Simulation summary

## CrVO4-type indium orthophosphate, point defect Ge_In, substitution level 1/6
r2SCAN results
a-axis lattice constant: 5.331 Å
cell length b: 8.005 Å
lattice parameter c: 6.776 Å
mean distance between the dopant and its 6 nearest neighbours: 2.112 Å
relative change in volume per atom: -0.899 %

## MgZr3Ir2NiGa2 [Amm2, No. 38]
r2SCAN results
remark: doubtful: the k-mesh, or the interpolation on it, may be too coarse
a-axis lattice constant: 3.339 Å
cell length b: 12.68 Å
lattice parameter c: 7.266 Å

## LiHFeAsO5 [P-1, No. 2], point defect P_O (site 4 of 5), substitution level 1/20
r2SCAN results
remark: not the ground state
a-axis lattice constant: 5.316 Å
cell length b: 5.511 Å
lattice parameter c: 7.509 Å
relative change in volume per atom: 3.096 %

## Hf3NbMo2N6 [R3]
r2SCAN results
a-axis lattice constant: 5.160 Å
lattice parameter c: 17.32 Å

## α-TeO2 [P41212], Cr substituting for Te, 1 in 8
HSE06 results
a-axis lattice constant: 4.907 Å
lattice parameter c: 7.708 Å
mean distance between the dopant and its 4 nearest neighbours: 1.771 Å
relative change in volume per atom: 0.340 %

## Sc3In3Ga2N8 [C2/m, No. 12], point defect C_N (site 5 of 5), substitution level 1/24
r2SCAN results
a-axis lattice constant: 9.968 Å
cell length b: 4.556 Å
lattice parameter c: 9.035 Å
mean distance between the dopant and its 6 nearest neighbours: 2.274 Å
relative change in volume per atom: 0.522 %

## BeAg2GeO4 [I-4, No. 82], point defect Pb_Ag (site 2 of 2), substitution level 1/8
r2SCAN results
a-axis lattice constant: 5.036 Å
lattice parameter c: 7.646 Å
mean distance between the dopant and its 4 nearest neighbours: 2.476 Å
relative change in volume per atom: 2.678 %

## Pt4S2Se3Te3 [Pm, No. 6], point defect I_Te (site 2 of 3), dopant: I, 16.7%
r2SCAN+D3(BJ) results
a-axis lattice constant: 5.275 Å
cell length b: 3.811 Å
lattice parameter c: 13.16 Å
mean distance between the dopant and its 3 nearest neighbours: 2.735 Å
relative change in volume per atom: 1.842 %

## SnSeTe [C2/m, No. 12]
PBEsol results
a-axis lattice constant: 13.29 Å
cell length b: 4.007 Å
lattice parameter c: 7.069 Å
calculated density: 6.580 g/cm^3
nearest-neighbor distance averaged over all atoms: 2.804 Å
β angle of the conventional unit cell: 119.3 °

## AgCdInSe3 [Cm, No. 8], point defect Na_Cd, substitution level 1/6
r2SCAN results
a-axis lattice constant: 14.36 Å
cell length b: 4.237 Å
lattice parameter c: 6.226 Å
mean distance between the dopant and its 4 nearest neighbours: 2.766 Å
relative change in volume per atom: 0.220 %

## BaAu4Bi [F-43m, No. 216], point defect Sr_Ba, dopant: Sr, 25%
r2SCAN results
a-axis lattice constant: 8.184 Å
mean distance between the dopant and its 16 nearest neighbours: 3.376 Å
relative change in volume per atom: -1.108 %

## CsBiO2 [C2/c, No. 15]
HSE06 results
a-axis lattice constant: 8.372 Å
cell length b: 9.718 Å
lattice parameter c: 5.965 Å

## Zr2TiSe6 [P-3m1, No. 164], point defect Nb_Zr, substitution level 1/8
r2SCAN+D3(BJ) results
a-axis lattice constant: 3.683 Å
lattice parameter c: 18.33 Å
mean distance between the dopant and its 6 nearest neighbours: 2.616 Å
relative change in volume per atom: -1.580 %

## RuSn2 [I4/mcm, No. 140], point defect Au_Ru, substitution level 1/8
r2SCAN results
a-axis lattice constant: 6.447 Å
lattice parameter c: 5.751 Å
mean distance between the dopant and its 10 nearest neighbours: 2.896 Å
relative change in volume per atom: 1.740 %

## Bi2Si3O9 [P63/m], Mn substituting for Si, 1 in 6
HSE06 results
a-axis lattice constant: 6.889 Å
lattice parameter c: 9.599 Å
mean distance between the dopant and its 4 nearest neighbours: 1.764 Å
relative change in volume per atom: 0.454 %

## AlB3PSb2As [Pm, No. 6]
r2SCAN results
a-axis lattice constant: 6.039 Å
cell length b: 3.638 Å
lattice parameter c: 6.448 Å
calculated density: 4.792 g/cm^3
nearest-neighbor distance averaged over all atoms: 2.154 Å
average bond length from As to its 4 closest atoms: 2.208 Å